Calculated properties

Crystal, Space group, Case, Method, Remark, Result
C14 Fe2Sc, No. 194, ε_biax = -3% in the (10-10) plane, DFT (r2SCAN), -, density of states within about 0.4 eV of the Fermi energy 0.573 states/eV per atom; spin polarisation in the vicinity of the Fermi level -13.45 %; largest local magnetic moment (spin contribution) 2.133 μB
NbW3S8, No. 187, "+3% equibiaxial strain in (0001), other strain components zero", LDA+SOC, doubtful, density of states within about 0.4 eV of the Fermi energy 0.193 states/eV per atom
Al12CuAgIr2, No. 156, under 10 GPa pressure, WC, -, density of states within about 0.4 eV of the Fermi energy 0.340 states/eV per atom
Mn3W2Si, No. 194, under uniaxial strain of -1.2% in the [0001] direction, AM05, -, density of states within about 0.4 eV of the Fermi energy 1.111 states/eV per atom; spin polarisation in the vicinity of the Fermi level 27.88 %; largest local magnetic moment (spin contribution) 1.131 μB
W5Ge3, No. 193, "+1% equibiaxial strain in (10-10), other strain components zero", DFT (PBE), -, density of states within about 0.4 eV of the Fermi energy 0.699 states/eV per atom
Sn3Cu2AuNi6, No. 71, "+2% equibiaxial strain in (100), other strain components zero", DFT (r2SCAN), -, density of states within about 0.4 eV of the Fermi energy 0.537 states/eV per atom
beta-Fe2PO5, No. 141, -, DFT (PBE), doubtful, density of states within about 0.4 eV of the Fermi energy 0.257 states/eV per atom
GaInSe2, No. 130, -, DFT (PBEsol), doubtful, density of states within about 0.4 eV of the Fermi energy 0.112 states/eV per atom
Hf5Nb3N8, P2/m, -1% uniaxial strain along [100], revPBE, -, density of states within about 0.4 eV of the Fermi energy 0.318 states/eV per atom
Ta2Si4C5, R-3m, at 4.5 GPa, rev-vdW-DF2, -, density of states within about 0.4 eV of the Fermi energy 0.179 states/eV per atom
In9ScLa2, No. 164, ε_biax = +2% in the (0001) plane, WC, -, density of states within about 0.4 eV of the Fermi energy 0.498 states/eV per atom
Ti4HfS3Se7, No. 156, ε_biax = -2.4% in the (0001) plane, PBE+D3(BJ), -, density of states within about 0.4 eV of the Fermi energy 0.295 states/eV per atom; strain energy 11.95 meV per atom; average in-plane stress (σxx + σyy)/2 (tensile > 0) -3.617 GPa
Pt5SSe6Te3, P3m1, -, r2SCAN+D3(BJ), -, density of states within about 0.4 eV of the Fermi energy 0.316 states/eV per atom
Sn5SbAs6, No. 8, "+1% equibiaxial strain in (100), other strain components zero", DFT (PBE), -, density of states within about 0.4 eV of the Fermi energy 0.403 states/eV per atom; strain energy 1.544 meV per atom; average in-plane stress (σxx + σyy)/2 (tensile > 0) 0.879 GPa
TaCa2O4, No. 64, -, DFT (r2SCAN), -, density of states within about 0.4 eV of the Fermi energy 0.350 states/eV per atom
Cr4MgO8, No. 216, ε_biax = -1% in the (001) plane, DFT (PBE), -, density of states within about 0.4 eV of the Fermi energy 0.512 states/eV per atom; spin polarisation in the vicinity of the Fermi level 99.90 %; largest local magnetic moment (spin contribution) 2.078 μB; strain energy 1.362 meV per atom; average in-plane stress (σxx + σyy)/2 (tensile > 0) -1.833 GPa